Q: What does dielectric-dependent range-separated hybrid r²SCAN give for Bi substituting for Sn in free-standing monolayer 1T-SnS₂ (remark: such values missed their lab check)?
A: The E(+1/0) - E_VBM is 1.09 eV, the E_CBM - E(+1/0) is 2.49 eV, the vacuum-referenced (+1/0) charge transition level is -6.93 eV, the E(0/-1) - E_VBM is 1.89 eV, the E_CBM - E(0/-1) is 1.69 eV and the vacuum-referenced (0/-1) charge transition level is -6.13 eV.

Task: estimate the HSE06 result for Ga on N's site in wurtzite GaN in P63mc (net spin 2 μB at charge 0 and 1 μB at charge -1).
Answer: E(0/-1) - E_VBM 2.64 eV and E_CBM - E(0/-1) 0.57 eV

Task: estimate the r²SCAN result for Co incorporated on the Zr sublattice (Co_Zr) in monoclinic zirconium oxide in P2₁/c (lowest formation energy configuration for each q) (remark: not checked against measurements).
Answer: E(-1/-2) - E_VBM 1.74 eV, dε(-1/-2)/dP, referenced to the VBM 25 meV/GPa and pressure dependence of the (-1/-2) level depth below E_C, d(E_C − E_T)/dP -25 meV/GPa

Task: estimate the HSE06 result for Ca on Hf's site in monoclinic HfO2 in P21/c (net spin 0 μB at charge 0 and 1 μB at charge -1, in a metastable form at charge -1) (remark: one charge is never the lowest (negative U)).
Answer: E(0/-1) - E_VBM 1.60 eV and E_CBM - E(0/-1) 4.12 eV

In the lab, Si (Fd-3m) shows a defect level below the conduction band of 0.07 eV (single crystal, for Re, acceptor, DLTS).
Task: estimate the HSE06 result for Re on Si's site in diamond cubic Si in Fd-3m (net spin 1 μB at charge 0 and 0 μB at charge -1).
Answer: E(0/-1) - E_VBM 0.47 eV and E_CBM - E(0/-1) 0.67 eV

Q: What does HSE06 give for W incorporated on the Te sublattice (W_Te) in α-tellurium(IV) oxide (remark: spin-orbit coupling matters here, and is left out; less sure for a partly filled d or f shell; the host's gap may be too narrow)?
A: The E(+2/0) - E_VBM is 1.99 eV and the E_CBM - E(+2/0) is 2.22 eV.

Q: What does r²SCAN give for a single N-for-O substitution in an amorphous oxide with cation composition In:Ga:Zn = 2:3:1 (at the oxygen site bound to gallium at 1.84 and 1.87 Å and to indium at 2.07 Å before defect formation) (remark: a learned potential made the glass; not checked against measurements, and a related check on crystals missed; one site in one model)?
A: The E(+1/-1) - E_VBM is 0.52 eV.

Q: What does HSE06 give for Ag at an interstitial site (Agᵢ) in 4H-carborundum (total magnetic moment 1 μB for q = +2 and 0 μB for q = +1, metastable configuration at q = +1)?
A: The E(+2/+1) - E_VBM is 0.56 eV and the E_CBM - E(+2/+1) is 2.58 eV.